Computed values

According to transition-state theory on RPBE with PBEsol's prefactor, Cu/Cu(100), single adatom at a close-packed step with alternating Cu and W edge atoms (remark: the same calculation in r2SCAN+rVV10 missed its lab check on barriers; the added element's arrangement is assumed) has a hop frequency per pathway on the terrace at 25 °C of 2800 s⁻¹, a hop frequency per pathway on the terrace at 100 °C of 190000 s⁻¹, a hop frequency per pathway on the terrace at 250 °C of 2.4e+07 s⁻¹ and a hop frequency per pathway on the terrace at 400 °C of 3.4e+08 s⁻¹.
According to transition-state theory on r2SCAN+rVV10 with PBEsol's prefactor, a single Cu adatom at a B step (with a triangular microfacet) of Ru(0001) (remark: this method missed its lab check on barriers; the slab's magnetism may be an artefact) has a hop frequency per pathway on the terrace at 25 °C of 1.3e+10 s⁻¹ and a hop frequency per pathway on the terrace at 100 °C of 3.6e+10 s⁻¹.
According to transition-state theory on r2SCAN+rVV10 with PBEsol's prefactor, Rh/Rh(111), single adatom at a B-type step with alternating Rh and Mn edge atoms (remark: this method missed its lab check on barriers; the adatom is metastable, as it's lower once it enters or rearranges the surface; the added element's arrangement is assumed) has a hop frequency per pathway on the terrace at 25 °C of 6.6e+08 s⁻¹, a hop frequency per pathway on the terrace at 100 °C of 3.4e+09 s⁻¹, a hop frequency per pathway on the terrace at 250 °C of 2.2e+10 s⁻¹ and a hop frequency per pathway on the terrace at 400 °C of 6.1e+10 s⁻¹.
According to transition-state theory on PBEsol with r2SCAN+rVV10's prefactor, a single Ir adatom at a B step (with a triangular microfacet), with Si in every second site of its edge, of Ir(111) (remark: the same calculation in r2SCAN+rVV10 missed its lab check on barriers; the adatom is metastable, as it's lower once it enters or rearranges the surface; the added element's arrangement is assumed) has a hop frequency per pathway on the terrace at 25 °C of 230000 s⁻¹, a hop frequency per pathway on the terrace at 100 °C of 6.1e+06 s⁻¹, a hop frequency per pathway on the terrace at 250 °C of 2.6e+08 s⁻¹ and a hop frequency per pathway on the terrace at 400 °C of 2e+09 s⁻¹.